formula, symmetry, case, method, remark, result
GaN, -, 2D slab, HSE06@PBE, -, E_vac − E_CBM 2.7 eV
W2Mo2S7Se, No. 6, -, rev-vdW-DF2, doubtful: it includes the strain energy of another functional's geometry, formation energy per atom -1.0 eV atom⁻¹
GeSb2SeTe3, -, "2D slab, +1% biaxial strain in its plane", PBE+D2, -, calculated direct band gap 0.741 eV
HfMg, No. 63, -, r2SCAN meta-GGA, -, theoretical density 7.669 g/cm3; average nearest-neighbour interatomic distance 2.899 angstrom; unit cell dimension a 3.107 angstrom; b-axis lattice constant 12.25 angstrom; c lattice constant 4.613 angstrom; average nearest-neighbor distance at the 11-coordinate Mg site 3.138 angstrom
Mg2PdZn, No. 123, -, revTPSS, -, formation energy per atom -0.4 eV atom⁻¹
Sn5Ge3O8, Cm, at 0.5 GPa, r²SCAN+rVV10, -, volume per atom 16 A^3/atom
Sn4S3Se5, No. 8, +2% biaxial strain in the (100) plane, PBE+D3(BJ), -, energy relative to the unstrained structure 6.987 meV/atom; average in-plane stress (tensile positive) 2.209 GPa
CeCo2Ga2, I4/mmm, -, DFT (PBEsol), -, formation energy per atom -0.4 eV atom⁻¹
In2GaAlSe6, -, "2D slab, +6% biaxial strain in its plane", HSE06 hybrid DFT, -, calculated direct band gap 1.931 eV
hexagonal Li3P, P63/mmc, "+1% biaxial strain in the (11-20) plane, other dimensions held", GW (G0W0@PBE), -, calculated direct band gap 2.931 eV
Bi2S3, -, "2D slab, -2% biaxial strain in its plane", DFT (PBEsol), -, mh* (harmonic average over directions) 0.460 mₑ; energy relative to the unstrained structure 4.533 meV/atom; mean in-plane stress (σxx + σyy)/2 (negative in compression) -1.091 N/m
RuCoPtNi, No. 47, -, DFT (PBEsol), -, N(E) within ~0.2 eV of EF 1.603 states/eV per atom; mean magnitude of the group velocity on the Fermi surface 2.589 10⁵ m/s; spin polarisation in the vicinity of the Fermi level -4.17 %; maximum local spin moment 1.616 μ_B
PtSSe, -, "2D slab, -2% biaxial strain in its plane", PW91, -, calculated direct band gap 1.750 eV
SnSi3C2Ge2, No. 156, -, DFT (PBEsol), -, lowest zone-center optical phonon frequency (negative if imaginary) 56.30 cm⁻¹
Pt4Co2Ge3, Amm2, -, r2SCAN meta-GGA, -, total magnetic moment per atom 0.3 μB/atom
ZnHgSeTe, No. 160, -, PBE+D3(BJ), -, formation energy per atom -0.2 eV atom⁻¹
Pb2CuWO6, No. 87, -, DFT (PBEsol), -, volume per atom 13 A^3/atom
Cd2SeTe, No. 166, -, PET-OMat-S (machine-learned potential), -, formation energy per atom -0.4 eV atom⁻¹
CaWO3, No. 221, at 6 GPa, DFT (PBEsol), -, N(E) within ~0.2 eV of EF 0.308 states/eV per atom
Cu2O, No. 224, +3% shear strain between [001] and [110], DFT (PBE), -, lowest zone-center optical phonon frequency (negative if imaginary) 68.86 cm⁻¹
rutile GeO2, -, "+1.5% uniaxial strain along [110], other dimensions held", rigid-ion Morse (force field), -, lowest zone-center optical phonon frequency (negative if imaginary) 214.9 cm⁻¹
TaMoCo2, No. 65, +2.4% shear strain between [001] and [100], PET-OMat-S (machine-learned potential), -, energy relative to the unstrained structure 0.430 meV/atom; shear stress 0.424 GPa
NaLaTi2O6, No. 38, +2.4% biaxial strain in the (010) plane, DFT (PBEsol), -, energy relative to the unstrained structure 13.16 meV/atom; average in-plane stress (tensile positive) 7.324 GPa
NbWS3Se, No. 156, +2% biaxial strain in the (0001) plane, r2SCAN meta-GGA, -, N(E) within ~0.2 eV of EF 0.445 states/eV per atom